First-principles data

According to PBEsol on HSE06 geometries, Al on Si's site next to interstitial Co in diamond cubic Si in Fd-3m (charge 0, spin 1, about C3v symmetry, nucleus: Si with 3 Si at 2.35 Å, 1 Al at 2.47 Å and 1 Co at 2.70 Å, 2.7 Å from the atom with the most spin, mean of 3 alike) (remark: the isotropic part lacks core polarization) has an isotropic HFCC of ²⁹Si of -19.5 MHz and a ²⁹Si anisotropic HFCC A_aniso (A∥ = A_iso + 2A_aniso) of -3.28 MHz. At the RPBE on rescaled rev-vdW-DF2 geometries level, the Mo3Si(110) slab with one Ge atom substituted at the Mo site 2.4 Å below its Si-terminated surface (remark: the same calculation in rev-vdW-DF2 missed its lab check on pure metals) shows an E_sub (Ge replacing Mo, solid Ge and Mo as references) of 1.74 eV and an E_segr from a like site at 4.1 Å depth to this site (negative if exothermic) of 0.05 eV. At the PBE0-D3(BJ) level, the gas-phase reaction SbH2(SH) → SbH + H2S (remark: not checked against measurements; the products need a change of spin) shows a HTS − H_reactants at 298 K, single step of 163.5 kJ/mol and an activation entropy ΔS‡ at T = 298 K and p = 1 bar for a single step of 4 J/(mol K). At the HISS level, a C dopant on a N site in beta-Si3N4 in P63/m, hexagonal (N site in a shell of 3 Si, mean radius 1.74 Å, charge states 0 and -1 with net moments of 1 μB and 0 μB respectively, the 0 state being metastable) shows a configuration-coordinate difference ΔQ between the q = 0 and q = -1 equilibrium geometries of 0.91 amu^½ Å and a maximum atomic displacement between charge states 0 and -1 of 0.08 Å. According to PBEsol + Kubo-Greenwood, antisite mixing between the sublattices of NbSi2 in P6222, hexagonal (direction-averaged, atomic motion neglected, long-range order 0.50, ordered limit 1, random limit 0) (remark: not checked against measurements; the lattice partly rebuilt itself on relaxing; not fully relaxed) has a residual electrical resistivity of 199 uOhm cm. According to PW6B95-D3(BJ)//ωB97X-D3(BJ), the gas-phase abstraction Ir(EtCp)(cod) + H → Ir(cyclo[C(CHCH3)CHCHCHCH])(cod) + H2 (cod: 1,5-cyclooctadiene) (remark: the same calculation in ωB97M-V missed its lab check on transition metals' reaction enthalpies) has a reaction enthalpy ΔHr (298 K) of -65.6 kJ/mol. According to RPBE, SiH2 adsorbed on bare RuAl(110) (coverage 1.00 per nm², intact) (remark: the same calculation in r2SCAN+rVV10 missed its lab check; at best metastable, as a reacted form is lower in r2SCAN+rVV10) has an adsorption energy E_ads (negative = exothermic) of -3.49 eV. At the transition-state theory on optB88-vdW//r2SCAN+rVV10 (no better than guessing on published processes) level, the initial uptake of RuO4 after the inhibitor trimethoxy(phenyl)silane (100 Pa; a layer with a one-molecule gap in each cell wherever it stays) on bare TiN(100) versus amorphous SiO2 with 4.1 OH per nm² (precursor at 10 Pa) (remark: r2SCAN+rVV10 missed its lab check on sticking probabilities; first steps on ideal surfaces, not a film's selectivity; one patch of a glass that a learned potential made; the slab has a lower form; this approach missed its lab check on selectivity; uptake on TiN(100) may be too high) shows a log10(rate on TiN(100) / rate on SiO2) at 250 °C of 7.8 and a log10(rate on TiN(100) / rate on SiO2) at 350 °C of 7.1.